Computed values

Within GGA-PBEsol, Cd incorporated on the In sublattice (next to 2 As and 2 N) in orthorhombic In2Al2NAs3 [Amm2, no. 38] (25% Cd) is found to have a density of states within about 0.4 eV of the Fermi level of 0.279 states/eV per atom. Within GGA-PBEsol, Te substituting for As in chalcopyrite CdSnAs2 [I-42d] (1 in 20) (remark: doubtful) is found to have a substitution energy of 0.03 eV. monoclinic Mg2Pd3Sn [C2/m, no. 12] was studied in PET-OMAD-S (machine-learned potential), where its volume equals 16.1 Å³ per atom. Within HSE, a (101)-oriented surface of tetragonal Mg3Au2In [P4/mmm, no. 123] (12.5 Å film) (remark: doubtful: it includes the strain energy of another functional's geometry) is found to have a surface energy of 0.89 J/m².